orthorhombic erbium orthoaluminate (#62) | a model fitted to full electron-phonon transport (PBEsol, on bands fitted to HSE06's) | n-type PF_max (averaged over directions, model fitted to full electron-phonon matrix elements): 4.2 μW/(cm K²)
tetragonal ordered BeTe0.5S0.5 (#122) | a model fitted to full electron-phonon transport (PBEsol, on bands fitted to HSE06's) | n-type PF_max (averaged over directions, model fitted to full electron-phonon matrix elements): 30 μW/(cm K²)
Ag2InAlO4 (P-3m1) | a model fitted to full electron-phonon transport (PBEsol, on bands fitted to HSE06's) | n-type PF_max (averaged over directions, model fitted to full electron-phonon matrix elements): 7.4 μW/(cm K²)
CaAs2O6 (P-31m) | a model fitted to full electron-phonon transport (PBEsol, on bands fitted to HSE06's) | n-type PF_max (averaged over directions, model fitted to full electron-phonon matrix elements): 3.0 μW/(cm K²)
neodymium indium oxide perovskite | a model fitted to full electron-phonon transport (PBEsol, on bands fitted to HSE06's) | n-type PF_max (averaged over directions, model fitted to full electron-phonon matrix elements): 2.4 μW/(cm K²)
rhombohedral platinum disulphide (#166) | a model fitted to full electron-phonon transport (PBEsol, on bands fitted to HSE06's, with spin-orbit coupling) | n-type PF_max (averaged over directions, model fitted to full electron-phonon matrix elements): 37 μW/(cm K²)
BiScO3 (R3c) | a model fitted to full electron-phonon transport (PBEsol, on bands fitted to HSE06's, with spin-orbit coupling) | n-type PF_max (averaged over directions, model fitted to full electron-phonon matrix elements): 5.9 μW/(cm K²)
InGeO3 (C2/m), carriers: electrons | a model fitted to full electron-phonon transport (PBEsol, on bands fitted to HSE06's) | n-type PF_max (averaged over directions, model fitted to full electron-phonon matrix elements): 6.6 μW/(cm K²)
tetragonal WLi2S4 (#121) | a model fitted to full electron-phonon transport (PBEsol, on bands fitted to HSE06's, with spin-orbit coupling) | n-type PF_max (averaged over directions, model fitted to full electron-phonon matrix elements): 5.2 μW/(cm K²)
cristobalite-type boron arsenate (#82) | a model fitted to full electron-phonon transport (PBEsol, on bands fitted to HSE06's) | n-type PF_max (averaged over directions, model fitted to full electron-phonon matrix elements): 4.8 μW/(cm K²)
tetragonal InCd2NaTe4 (#121) | a model fitted to full electron-phonon transport (PBEsol, on bands fitted to HSE06's, with spin-orbit coupling) | n-type PF_max (averaged over directions, model fitted to full electron-phonon matrix elements): 7.0 μW/(cm K²)
trigonal Mg2BaP2 (#164) | a model fitted to full electron-phonon transport (PBEsol, on bands fitted to HSE06's) | n-type PF_max (averaged over directions, model fitted to full electron-phonon matrix elements): 13 μW/(cm K²)